Computed values

As1 Bi1 S3 [Pnma, orthorhombic]
functional: r²SCAN+rVV10
band gap pressure coefficient: -82.0 meV/GPa
calculated slope of Eg versus the natural logarithm of volume: 1.98 eV
calculated dE_g^dir/d ln V: 1.26 eV
bulk modulus −V(∂P/∂V): 24.1 GPa